1. tetragonal BaCuCdAlSe4 (space group No. 82): r2SCAN+rVV10 volume 25 Å³ per atom